Cd4 K1 P3 in #123 by DFT-r2SCAN → ρ_calc 4.84 g/cm^3, cohesive energy per atom 2.17 eV per atom
Tl2Cd2Te3 in I-4m2 by DFT-r2SCAN → ρ_calc 6.88 g/cm^3, decomposition energy (negative if stable) 39 meV/atom, cohesive energy per atom 2.31 eV per atom